Pb2Gd2O7 (Fd-3m) by r2SCAN -> principal component of the electric field gradient at the lead site 26.6 ×10²¹ V/m², EFG asymmetry parameter η at the Pb site 0.00, principal component of the electric field gradient at the gadolinium site -13.8 ×10²¹ V/m², EFG asymmetry parameter η at the Gd site 0.00, magnitude of the Gd quadrupole coupling constant 424 MHz, highest nuclear quadrupole resonance frequency of gadolinium 212 MHz
tetragonal Ti2CoZn2 (I4/mmm) by r2SCAN -> rigidity modulus 62.3 GPa, elastic modulus (E) 159 GPa, lateral contraction ratio ν 0.28, ρ 6.61 g/cc, K 119 GPa, A_U 0.97
C5H4MgN2O5 (P21) by r²SCAN+rVV10 -> rigidity modulus 16.3 GPa, elastic modulus (E) 42.9 GPa, lateral contraction ratio ν 0.31, ρ 1.97 g/cc, K 35.3 GPa, A_U 2.6
triclinic AuTeBr8 (P-1) by r²SCAN+rVV10 -> bandgap pressure coefficient α_P -35.5 meV/GPa, calculated band gap volume deformation potential 0.44 eV, calculated direct-gap volume deformation potential a_V 0.34 eV, K 12.3 GPa
trigonal K9O2Br3F (P-3m1) by r²SCAN+rVV10 -> ε″ (interband, 3 eV) 0.33, ε″ (interband, 5 eV) 0.48
triclinic C8H16CuN8Pt (P-1) by r²SCAN+rVV10 -> magnitude of the spin contribution to the copper magnetic moment in the presence of SOC 0.64 μB, total spin moment (SOC included) 1.00 μB per formula unit
monoclinic Ac2ScMoO6 (P21/c) by r²SCAN+U -> nearest-neighbour Sc–O distance 2.10 Å, nearest-neighbour Mo–O distance 2.13 Å, nearest-neighbour Ac–O distance 2.51 Å
tetragonal ZrInSn2 (P4/mmm) by r2SCAN -> formation energy from the elements -0.23 eV per atom